Calculated properties

## wz-AlN with a cation-site Gd concentration of 8.33%, (0001) film, ε_xx = ε_yy = -1%, single SQS cell (Al44Gd4N48)
r2SCAN results
remark: the same calculation in r2SCAN+rVV10 missed its lab check
electromechanical coupling coefficient k_t²: 5.6 %

## wz-GaN with a cation-site Er concentration of 8.33%, fully relaxed, single Ga44Er4N48 SQS
PBEsol results
remark: not checked against measurements
electromechanical coupling coefficient k_t²: 3.1 %

## wurtzite Al0.67Sc0.33N with In on 8.33% of the cation sites, stress-free, one quasi-random Al28Sc16In4N48 cell
PBEsol results
remark: the same calculation in r2SCAN+rVV10 missed its lab check
electromechanical coupling coefficient k_t²: 20.3 %

## wurtzite AlN:Hf with 6.25% cation-site substitution and 2.08% of cation sites vacant for charge compensation, (0001) film, ε_xx = ε_yy = 0%, single SQS cell (Al44Hf3N48)
PBEsol results
remark: the same calculation in r2SCAN+rVV10 missed its lab check
electromechanical coupling coefficient k_t²: 10.3 %

## wurtzite GaN with Sc on 41.7% of the cation sites, (0001) film at +2% biaxial strain, one quasi-random Ga28Sc20N48 cell
r2SCAN+rVV10 results
remark: not checked against measurements
electromechanical coupling coefficient k_t²: 27.9 %

## wz-GaN with a cation-site B concentration of 4.17%, fully relaxed, single Ga46B2N48 SQS
LDA results
remark: not checked against measurements
electromechanical coupling coefficient k_t²: 1.5 %

## beryllium- and titanium-codoped wurtzite GaN, with 16.7% and 16.7% of cation sites occupied, respectively, fully relaxed, single Ga32Be8Ti8N48 SQS
HSE06 results
remark: not checked against measurements
electromechanical coupling coefficient k_t²: 3.3 %

## wurtzite AlN with Be on 16.7% of the cation sites and Ge on 16.7% of the cation sites, stress-free, one quasi-random Al32Be8Ge8N48 cell
r2SCAN+rVV10 results
remark: this method missed its lab check
electromechanical coupling coefficient k_t²: 3.7 %

## zinc- and tantalum-codoped wurtzite AlN, with 4.17% and 2.08% of cation sites occupied, respectively, fully relaxed, single Al45Zn2TaN48 SQS
LDA results
remark: the same calculation in r2SCAN+rVV10 missed its lab check
electromechanical coupling coefficient k_t²: 8.4 %

## wurtzite Al0.67Sc0.33N with Gd on 12.5% of the cation sites, stress-free, one quasi-random Al26Sc16Gd6N48 cell
PBEsol results
remark: the same calculation in r2SCAN+rVV10 missed its lab check
electromechanical coupling coefficient k_t²: 24.4 %

## wurtzite GaN with Mg on 12.5% of the cation sites and Ge on 12.5% of the cation sites, stress-free, one quasi-random Ga36Mg6Ge6N48 cell
r2SCAN+rVV10 results
remark: not checked against measurements
electromechanical coupling coefficient k_t²: 2.1 %

## wz-Al0.75Sc0.25N with a cation-site Ga concentration of 16.7%, fully relaxed, single Al28Sc12Ga8N48 SQS
r2SCAN+rVV10 results
remark: this method missed its lab check
electromechanical coupling coefficient k_t²: 12.9 %

## beryllium- and silicon-codoped wurtzite GaN, with 16.7% and 16.7% of cation sites occupied, respectively, fully relaxed, single Ga32Be8Si8N48 SQS
HSE06 results
remark: not checked against measurements
electromechanical coupling coefficient k_t²: 1.0 %

## zinc- and titanium-codoped wurtzite Al0.67Sc0.33N, with 2.08% and 2.08% of cation sites occupied, respectively, fully relaxed, single Al30Sc16TiZnN48 SQS
r2SCAN+rVV10 results
remark: this method missed its lab check
electromechanical coupling coefficient k_t²: 22.6 %

## w-Al0.67Sc0.33N:(Ca,O) with Ca substituting 8.33% of cations and O substituting 8.33% of anions, fully relaxed, single Al28Sc16Ca4N44O4 SQS
HSE06 results
remark: the same calculation in r2SCAN+rVV10 missed its lab check
electromechanical coupling coefficient k_t²: 20.4 %

## zinc- and silicon-codoped wurtzite Al0.75Sc0.25N, with 2.08% and 2.08% of cation sites occupied, respectively, fully relaxed, single Al34Sc12SiZnN48 SQS
r2SCAN results
remark: the same calculation in r2SCAN+rVV10 missed its lab check
electromechanical coupling coefficient k_t²: 13.6 %